Computed values

Task: estimate the B2GP-PLYP-D3(BJ)//ωB97X-D3(BJ) result for the gas-phase dissociative electron attachment e⁻ + SiCl3(NEtMe) → SiCl3⁻ + NEtMe (remark: not checked against measurements).
Answer: thermodynamic threshold energy at 0 K 1.30 eV

Q: What does r2SCAN-D4//ωB97X-D3(BJ) give for the gas-phase ion-pair formation e⁻ + Ti(NMe2)2(OH)2 → Ti(NMe2)2(OH)⁺ + OH⁻ + e⁻ (remark: not checked against measurements)?
A: The thermodynamic threshold energy at 0 K is 9.10 eV.